Relaxed structures from a DFT study of Nb on W's site next to interstitial H in WS2 (P63/mmc); 2H polytype, at the measured lattice

They can include metastable forms, forms that only their symmetry keeps from distorting, and reference structures, such as a clean host or a free molecule. Many lattices were held, and may come from another functional. Learned potentials proposed many of the starting structures, and made any amorphous part.

A supercell with the defect (1 H, 1 Nb, 80 S and 39 W atoms), relaxed in r2SCAN:
121
Lattice="6.306 -10.9223 0 3.153 0 12.323 -11.0355 -8.1917 0" pbc="T T T"
S -3.154 -18.204 1.514
S -4.731 -15.473 1.514
S -1.578 -15.473 1.515
S -6.308 -12.743 1.514
S -3.154 -12.743 1.515
S -0.002 -12.743 1.515
S 3.151 -12.743 1.514
S -7.885 -10.013 1.514
S -4.731 -10.012 1.512
S -1.577 -10.013 1.516
S 1.575 -10.012 1.515
S 4.728 -10.012 1.514
S -6.307 -7.281 1.514
S -3.155 -7.282 1.514
S -0.002 -7.282 1.515
S 3.151 -7.282 1.514
S -4.731 -4.55 1.515
S -1.578 -4.551 1.514
S 1.575 -4.551 1.514
S -0.002 -1.82 1.514
W -4.731 -17.293 3.081
W -1.577 -17.293 3.081
W -6.307 -14.563 3.08
W -3.154 -14.563 3.081
W -0.001 -14.563 3.081
W -7.884 -11.833 3.081
W -4.731 -11.833 3.08
W -1.577 -11.833 3.082
W 1.576 -11.833 3.081
W 4.728 -11.832 3.08
W -9.46 -9.102 3.08
W -6.307 -9.102 3.08
W -3.154 -9.102 3.081
W -0.001 -9.102 3.082
W 3.152 -9.102 3.081
W -4.73 -6.371 3.081
W -1.578 -6.371 3.081
W 1.575 -6.371 3.081
W -3.154 -3.64 3.081
W -0.001 -3.64 3.08
S -3.154 -18.204 4.647
S -4.731 -15.473 4.647
S -1.578 -15.473 4.648
S -6.307 -12.743 4.647
S -3.155 -12.743 4.648
S 0 -12.743 4.648
S 3.152 -12.742 4.648
S -7.883 -10.012 4.647
S -4.731 -10.013 4.646
S -1.578 -10.012 4.649
S 1.576 -10.013 4.648
S 4.729 -10.012 4.647
S -6.307 -7.282 4.647
S -3.154 -7.282 4.647
S -0.001 -7.281 4.648
S 3.152 -7.281 4.647
S -4.73 -4.551 4.647
S -1.577 -4.55 4.647
S 1.575 -4.551 4.647
S -0.001 -1.82 4.647
S -3.203 -9.096 7.648
S 0.061 -9.093 7.648
S -1.572 -17.297 7.673
S -3.151 -14.576 7.674
S 0.007 -14.572 7.674
S 3.157 -14.557 7.673
S -1.572 -11.882 7.652
S -4.727 -11.84 7.677
S 1.584 -11.836 7.676
S 4.736 -11.831 7.674
S -6.315 -9.104 7.674
S 3.174 -9.102 7.674
S 6.316 -9.105 7.672
S -4.735 -6.366 7.668
S 1.595 -6.36 7.669
S 4.737 -6.374 7.674
S -1.571 -6.335 7.661
S 0.009 -3.632 7.673
S 3.159 -3.639 7.674
S 1.579 -0.908 7.672
W -1.571 -15.48 9.242
W 1.583 -15.475 9.242
W -3.152 -12.759 9.242
W 0.01 -12.755 9.242
W 3.159 -12.741 9.242
Nb -1.571 -10.05 9.242
W -4.747 -10.02 9.242
W 1.605 -10.017 9.242
W 4.744 -10.012 9.242
W 7.888 -10.014 9.242
H -1.571 -8.15 9.243
W -6.304 -7.283 9.242
W -3.178 -7.265 9.242
W 0.037 -7.262 9.242
W 3.163 -7.281 9.242
W 6.311 -7.29 9.242
W 4.734 -4.555 9.242
W -1.57 -4.529 9.242
W 1.584 -4.545 9.242
W 0.006 -1.816 9.242
W 3.149 -1.819 9.242
S -1.572 -17.296 10.81
S -3.15 -14.575 10.81
S 0.008 -14.572 10.809
S 3.157 -14.557 10.81
S -1.571 -11.882 10.832
S -4.727 -11.84 10.807
S 1.585 -11.835 10.807
S 4.736 -11.831 10.81
S -6.315 -9.103 10.81
S -3.203 -9.096 10.836
S 0.062 -9.093 10.836
S 3.174 -9.101 10.81
S 6.316 -9.105 10.812
S -4.735 -6.365 10.816
S 1.595 -6.36 10.815
S 4.738 -6.374 10.81
S -1.57 -6.334 10.823
S 0.01 -3.632 10.81
S 3.16 -3.639 10.809
S 1.579 -0.908 10.811
